DFT results

Compound, Case, Functional, Remark, "Lowest-energy removal cost among the sites examined, any ligands taken off the surface [eV]"
"Ge(100) slab with HCl uptake of 3.1 molecules per square nanometre, built from the bare p(2×2) surface with buckled dimers", "removal of one surface atom as GeCl2(g), periodic surface cell, 1.28 nm² in area", r2SCAN+rVV10, not checked against measurements; an upper bound, 4.43
"Si(100) slab with Br surface coverage of 5.1 atoms per square nanometre, built from the bare p(2×2) surface with buckled dimers", "removal of one surface atom as SiBr2(g), periodic surface cell, 1.18 nm² in area", HSE06//r2SCAN+rVV10, not checked against measurements; an upper bound, 5.09
"initially bare Ni(100), after adsorbing 1.0 N per nm²", "removal of one surface atom as Ni(g), 0.96 nm² cell", RPBE//r2SCAN+rVV10, not checked against measurements; an upper bound; its electronic state is in doubt, 4.84
"4H-SiC(0001), with one H on each top Si atom, after adsorbing 8.1 H per nm²", "removal of one surface atom as SiH3(g), periodic surface cell, 0.98 nm² in area", r2SCAN+rVV10, "not checked against measurements; a rebuilt layer, which a real surface needn't reach; an upper bound; on the hexagonally stacked one of this polytype's two terraces", 3.15